Relaxed structures from a DFT study of atomic N adsorbed on Ge(111), with one Cl on each top Ge atom

They can include metastable forms and reference structures, such as a clean host or a free molecule. Learned potentials proposed many of the starting structures, and made any amorphous part.

A slab (Cl9Ge54H9N, net moment 1 μB), relaxed in r2SCAN+rVV10 with the first 27 atoms held:
73
Lattice="11.9997 0 0 -5.9999 10.3921 0 0 0 28" pbc="T T F"
H 0 0 5
H 4 0 5
H 8 0 5
H -2 3.464 5
H 2 3.464 5
H 6 3.464 5
H -4 6.928 5
H 0 6.928 5
H 4 6.928 5
Ge 0 0 6.541
Ge 4 0 6.541
Ge 8 0 6.541
Ge -2 3.464 6.541
Ge 2 3.464 6.541
Ge 6 3.464 6.541
Ge -4 6.928 6.541
Ge 0 6.928 6.541
Ge 4 6.928 6.541
Ge 0 2.309 7.357
Ge 4 2.309 7.357
Ge 8 2.309 7.357
Ge -2 5.773 7.357
Ge 2 5.773 7.357
Ge 6 5.773 7.357
Ge -4 9.237 7.357
Ge 0 9.237 7.357
Ge 4 9.237 7.357
Ge 0.011 2.306 9.793
Ge 4.01 2.312 9.795
Ge 8.002 2.31 9.792
Ge -2.006 5.766 9.796
Ge 1.993 5.762 9.798
Ge 6.004 5.77 9.792
Ge -3.991 9.242 9.794
Ge -0.008 9.233 9.798
Ge 3.974 9.219 9.783
Ge 6.009 1.15 10.618
Ge 10.008 1.14 10.572
Ge 2.017 1.158 10.622
Ge -0.01 4.616 10.629
Ge 4.004 4.621 10.617
Ge 8 4.614 10.631
Ge -2 8.067 10.632
Ge 1.977 8.063 10.632
Ge 5.997 8.089 10.572
Ge 10.068 1.184 12.996
Ge 6.056 8.121 12.998
Ge 2.055 1.177 13.073
Ge 6.039 1.151 13.066
Ge -0.009 4.582 13.082
Ge 4.021 4.647 13.065
Ge 8.007 4.618 13.087
Ge -2.032 8.079 13.086
Ge 2.217 8.212 13.082
Ge 0.049 0.024 13.819
Ge 10.003 3.427 13.836
Ge 6.002 3.46 13.848
Ge 7.967 6.939 13.836
Ge 8.098 0.112 13.852
Ge 2.025 3.491 13.859
Ge 4.139 6.948 13.852
Ge -1.956 10.386 13.861
Ge -0.352 6.712 14.192
N 1.168 7.613 14.412
Cl 8.067 0.079 15.995
Cl 9.925 3.142 15.966
Cl 5.978 3.44 16.001
Cl 2.001 3.498 16.011
Cl 4.104 6.931 15.995
Cl 7.691 7.004 15.967
Cl -5.986 10.389 15.969
Cl -1.958 10.355 16.013
Cl -1.011 6.33 16.198
